Pna21 BeSiN2(120) on P42/mnm TiO2(100), fit 2 by r2SCAN+rVV10 with HSE06 band edges → valence-band offset (film minus the substrate) 1.05 eV, conduction-band offset (film minus the substrate) 4.18 eV
chalcopyrite AgInTe2 (110)/monoclinic ZrSe3 (001) heterojunction by r2SCAN+rVV10 with HSE06 band edges → valence-band offset (film minus the substrate) 0.429 eV, conduction-band offset (film minus the substrate) 0.279 eV